Formula, Symmetry, Case, Method, Remark, Result, experiment
zinc-blende SiGe(110) surface, F-43m, "5.9 Å film, hydrogen-capped", DFT (LDA), -, VBM depth below vacuum 4.8 eV, -
Cr2O5, Pmmn, -, revPBE, doubtful: it includes the strain energy of another functional's geometry, formation energy -1.6 eV per atom, -
Ta3Ti3C4Si2, P3m1, "neutral tantalum vacancy (VTa) (site 1 of 3), 48-atom cell, from the pure elements", DFT-r2SCAN, doubtful: it includes the strain energy of another functional's geometry, formation energy E_f 2.6 eV, -
HgCdS2(11-20) surface, R3m, 4.2 Å film, DFT-PBE, -, surface energy γ 0.2 J m-2, -
AlIn2Sc2N5(100) surface, C2/m, 18.3 Å film, DFT-PBEsol, -, surface energy γ 2.6 J m-2, -
PtZr(001) surface, Cmcm, 8.5 Å film, CHGNet 0.3.0 (machine-learned potential), -, surface energy γ 1.1 J m-2, -
AlB2-type MnB2, P6/mmm, "neutral boron self-interstitial (B_{i}), 24-atom cell, B-rich", DFT (LDA), doubtful: it includes the strain energy of another functional's geometry, formation energy E_f 3.0 eV, -
Nb3S3TeSe2, -, 2D sheet, DFT-PBE, doubtful: it includes the strain energy of another functional's geometry, alloy formation energy referenced to the corresponding NbSSe and NbSTe sheets -2.113 meV per atom, -
SnZnMgO4, Imma, -, rigid-ion Morse (force field), -, S-wave velocity of the polycrystalline material 2.956 km/s; elastic-constant Debye temperature T_D 439.7 K, -
InLiO2(11-20) surface, R-3m, 9.5 Å film, DFT-r2SCAN, doubtful: it includes the strain energy of another functional's geometry, surface energy γ 1.6 J m-2, -
marcasite NaO2(010) surface, -, 5.6 Å film, DFT-PBEsol, -, DOS within ~0.2 eV of E_F 1.179 states/eV per atom, -
Mg5Se2Te3(100) surface, C2/m, 9.2 Å film, rSCAN, -, electron affinity χ 3.4 eV, -
bcc Fe(001) surface, -, 12.7 Å film, DFT-PBEsol, -, work function φ 4.0 eV, "work function 4.4 eV ((001) face, approximate value)"
ZnGeAs2, -, "(110) slab, about 8 Å thick", DFT (LDA), -, VBM depth below vacuum 5.1 eV, -
K2HN, R3m, -, DFT-PBE, -, unit-cell parameter a 4.957 angstrom; c 12.17 angstrom; D_calc 1.794 g/cm^3; mean nearest-neighbour distance 1.815 angstrom; mean shortest distance from K to any other atom 2.587 angstrom, -
Y2GeSiO7, Cm, -, DFT-PBEsol, doubtful, unit-cell parameter a 6.912 angstrom, -
NiO, Fm-3m, "Li substituting for Ni, 25% Li", DFT-PBEsol, not the ground state; doubtful, DOS within ~0.4 eV of E_F 0.670 states/eV per atom; total spin moment per cell 0.000 μ_B; largest local spin magnetic moment μ_spin 0.000 μ_B, -
PtSnZr2S8, C2/m, "2D sheet, 2 layers", PBE+D3(BJ), -, mean nearest-neighbour distance 2.466 angstrom; vertical distance between the top and bottom atoms 8.673 angstrom; mean interlayer spacing ⟨d⟩ 5.632 angstrom, -
TiSiC2, P3m1, -, PET-OMat-S (machine-learned potential), -, formation energy -0.1 eV per atom, -
WTe2, -, "neutral tellurium vacancy (VTe) in a sheet, 36-atom cell, Te-rich", DFT-PBEsol, -, formation energy E_f 2.4 eV, -
In2Pd, I4/mmm, -, DFT (LDA), -, calculated electronic band gap 0.0 eV, -
Ga4TeSe3, Cm, "2D sheet, 2 layers", PBE0@PBE, -, calculated electronic band gap 2.7 eV, -
TiHfN, Cmmm, "iron on the titanium site (FeTi), 1 in 8", SevenNet-l3i5 (machine-learned potential), -, substitutional energy 2.4 eV, -
AlInPSb, R3m, -, PW91, -, calculated energy gap between occupied and unoccupied states 0.139 eV, -